Calculations on the reaction GeH4(g) → GeH3* + H* (dissociative adsorption) at the two atoms of one dimer (bare Si and bare Si) on clean Si0.25Ge0.75(001)-2×1 (2.51 nm² cell) with r²SCAN+rVV10 (remark: one random arrangement of the alloy) yield a length of the newly formed Ge-Si bond in the product of 2.37 Å and a length of the newly formed H-Si bond in the product of 1.49 Å. Calculations on the reaction GeCl4 → GeCl3* + Cl* (opening one of the surface's Si-Si bonds) on Si(100)-(2×1) with Cl-Si-Si-Cl surface dimers (one Cl per dimer atom) (in-plane cell area 1.18 nm²) with r²SCAN+rVV10 yield a Ge–Si bond length of the newly formed bond in the product of 2.49 Å and a Cl–Si bond length of the newly formed bond in the product of 2.09 Å. With r²SCAN+rVV10, we obtain for the reaction Ge2H6(g) → GeH3* + GeH3* (dissociative adsorption; GeH3 goes to the Si atom and GeH3 to the As atom) at the two atoms of one dimer (bare Si and bare As) on otherwise H-terminated Si(001)-(2×1) (in-plane supercell area 2.36 nm²) a length of the newly formed Ge-Si bond in the product of 2.37 Å and a length of the newly formed Ge-As bond in the product of 2.42 Å. Calculations on the reaction Ge2H6(g) → GeH3* + GeH3* (dissociative adsorption) at the two atoms of one dimer (bare Si and bare Si) on otherwise H-covered Si0.5Ge0.5(001)-2×1, strained to the lattice of Si (−2.0%) (2.36 nm² cell) with r²SCAN+rVV10 (remark: one random arrangement of the alloy) yield a shorter of the two new Ge-Si bond distances in the product of 2.37 Å and a final-state Ge–Si bond length (longer of the two bonds formed) of 2.37 Å. With r²SCAN+rVV10, we obtain for the reaction GeH4(g) → GeH3* + H* (dissociative adsorption) at the two atoms of one dimer (bare Si and bare Si) on clean silicon (001) 2×1 surface with one tin atom in the nearest like top-layer site not bonded to the site (in-plane supercell area 2.36 nm²) a length of the newly formed Ge-Si bond in the product of 2.37 Å and a length of the newly formed H-Si bond in the product of 1.49 Å.